Computed values

| Crystal | Symmetry | Case | Theory | Remark | Result |
|---|---|---|---|---|---|
| Si | Fd-3m | Ar_i at the core of the undissociated screw dislocation, Burgers vector 1/2⟨110⟩, line along ⟨110⟩, core structure: glide set, reconstructed with a double period, one defect per 15.4 Å of line | r²SCAN | this method missed its lab check; the core shifts or is rebuilt, so it depends on the defects' spacing | binding energy to the dislocation in charge state 0 (positive = attractive) 5.41 eV |
| SiC | P63mc | S substituting for C at the 90° C-core basal Shockley partial, 4H polytype, Burgers vector 1/3⟨1-100⟩, line along ⟨11-20⟩, glide plane (0001), core structure: glide set, with the single-period reconstruction, one defect per 12.3 Å of line | r²SCAN | this method missed its lab check in Si; the clean core has a lower form, which was corrected for | segregation energy from the bulk (charge state +2) to the dislocation core (charge state +1), Fermi level at mid-gap, sign chosen so that positive means attraction 1.80 eV; binding energy to the dislocation in charge state +2 (positive = attractive) 0.90 eV; binding energy to the dislocation in charge state +1 (positive = attractive) 2.61 eV; binding energy to the dislocation in charge state 0 (positive = attractive) 3.51 eV |
| GaAs (gallium arsenide) | F-43m | O interstitial at the Ga core of the perfect 60° dislocation, Burgers vector 1/2⟨110⟩, line along ⟨110⟩, glide plane (111), core structure: glide set, with a 5/7 ring and a single period, one defect per 16.0 Å of line | dielectric-dependent r2SCAN hybrid on r2SCAN geometries | the same calculation in r2SCAN missed its lab check in Si | binding energy to the dislocation in charge state 0 (positive = attractive) 2.34 eV |